First-principles data

r²SCAN+rVV10 run on Zr3PbC [#63], (130) slab finished: surface energy = 1.8 J/m²
r2SCAN run on La2CuS4 [#14], (11-1) slab finished: surface energy = 0.6 J/m²
PBEsol run on Nb7Ni6 [R-3m], (0001) surface, no spin finished: surface energy = 2.5 J/m²
r2SCAN run on CdBeGe2N4 [#82], (103) slab (remark: may be polar) finished: surface energy = 1.9 J/m²
r2SCAN run on AuSn8W7O32 [#1], (001) slab (remark: may be polar) finished: surface energy = 0.4 J/m²
r²SCAN+rVV10 run on Tl3GdBr6 [#5], (110) slab finished: surface energy = 0.2 J/m²
r2SCAN run on Co3Os4 [#166], (01-12) slab finished: surface energy = 2.6 J/m²
r2SCAN run on TbAg8Al4 [#139], (111) slab finished: surface energy = 1.2 J/m²
r2SCAN run on HfZr2N3 [P-3m1], (10-13) surface finished: surface energy = 1.9 J/m²
r²SCAN+rVV10 run on Na2Zn2Se3 [#15], (11-1) slab finished: surface energy = 0.5 J/m²
r2SCAN run on Sr17MgCu18P18 [P-3m1], (11-21) surface finished: surface energy = 1.0 J/m²
r2SCAN run on Y4IrSi3 [#25], (001) slab finished: surface energy = 1.1 J/m²
r2SCAN run on Nb2WB2 [#127], (301) slab finished: surface energy = 3.5 J/m²
r²SCAN+D4 run on HfTeSe [P3m1], (11-20) surface finished: surface energy = 0.7 J/m²
r2SCAN run on ilmenite CoMnO3, (10-17) slab finished: surface energy = 1.2 J/m²
r2SCAN run on Cu8In7CrSe8S8 [#5], (021) slab finished: surface energy = 0.5 J/m²
r2SCAN run on ZrMnSi2 [#71], (103) slab finished: surface energy = 1.8 J/m²
r2SCAN run on Ho2Al3Si2 [#12], (111) slab finished: surface energy = 1.2 J/m²
r2SCAN run on TlAg7Cd16Ga8S32 [#8], (100) slab finished: surface energy = 0.4 J/m²
r2SCAN run on X2-Y2SiO5 [C2/c], (10-1) surface finished: surface energy = 1.1 J/m²
r²SCAN+rVV10 run on gamma-Sr2GeSe4, (100) slab finished: surface energy = 0.6 J/m²
r2SCAN run on YHf2N3 [#164], (10-11) slab finished: surface energy = 2.0 J/m²
r2SCAN run on Pd2Pt3 [#139], (101) slab finished: surface energy = 1.9 J/m²
r²SCAN+rVV10 run on La2Sc2O5 [#74], (101) slab finished: surface energy = 1.3 J/m²